When a-Al0.59Zr0.26Hf0.1Si0.05O0.749N0.638 is calculated with r²SCAN with HSE06's shift (remark: a learned potential made the glass), the calculated Tauc bandgap Eg is 3.64 eV and the real part of the refractive index at 633 nm is 2.153.

We ran r2SCAN on a-Sb49Se10S41 (remark: a learned potential made the glass) and found that its static k value is 26.1.

When amorphous Si59N34B7 at 2.603 g/cm³ is calculated with r2SCAN (remark: a learned potential made the glass), the static k value is 13.9.

When amorphous 35.1Ta2O5·28.4TiO2·27GeO2·9.5HfO2 is calculated with r2SCAN (remark: a learned potential made the glass), the static k value is 16.8.

When amorphous Mg50Si24Al13Ta13 oxide is calculated with a learned potential, the mass density ρm is 3.769 g/cm3, the atomic density (N) is 81.14 atoms/nm³ and the mean cationic coordination number is 4.72.

We ran r²SCAN with HSE06's shift on amorphous 32ZrO2·5GeO2·63TeO2 (remark: a learned potential made the glass) and found that its calculated Tauc bandgap Eg is 3.84 eV and its real part of the refractive index at 633 nm is 2.093.

We ran r2SCAN on a-Ge24Te76 (remark: a learned potential made the glass) and found that its static k value is 26.5.

When amorphous Si50P26B24 oxide is calculated with r²SCAN with HSE06's shift (remark: a learned potential made the glass), the calculated Tauc bandgap Eg is 7.80 eV and the real part of the refractive index at 633 nm is 1.476.

We ran r2SCAN on amorphous 25Al2O3·37.5HfO2·37.5SiO2 (remark: a learned potential made the glass) and found that its static k value is 9.58.

We ran r²SCAN+rVV10 on amorphous 43ZrO2·40.7HfO2·16.3La2O3 (remark: a learned potential made the glass) and found that its material density is 6.998 g/cm3, its E-modulus is 125 GPa, its mean cationic coordination number ⟨CN⟩ is 6.55, its mean bond distance is 2.235 Å and its ΔE_form is -3.73 eV/atom.

We ran r2SCAN on amorphous 45.8Ta2O5·47.3HfO2·6.9Al2O3 (remark: a learned potential made the glass) and found that its static k value is 17.4.

When amorphous 88.3SnO2·7.3Ga2O3·4.5In2O3 is calculated with r²SCAN with HSE06's shift (remark: a learned potential made the glass), the real part of the refractive index at 633 nm is 2.078.

When amorphous Si59Y41 oxide is calculated with HSE06 (remark: a learned potential made the glass), the calculated band gap Eg including band-tail states is 5.87 eV.

We ran r²SCAN+rVV10 on amorphous 36.7Ta2O5·30Al2O3·21.7HfO2·11.7SiO2 (remark: a learned potential made the glass) and found that its material density is 6.115 g/cm3, its E-modulus is 101 GPa, its mean cationic coordination number ⟨CN⟩ is 5.05, its mean bond distance is 1.907 Å and its ΔE_form is -3.14 eV/atom.

When a-Si0.67Ca0.33O1.256N0.276 is calculated with r²SCAN with HSE06's shift (remark: a learned potential made the glass), the calculated Tauc bandgap Eg is 5.68 eV and the real part of the refractive index at 633 nm is 1.678.

We ran r2SCAN on a-Ge31Si9Te43S17 (remark: a learned potential made the glass) and found that its static k value is 16.9.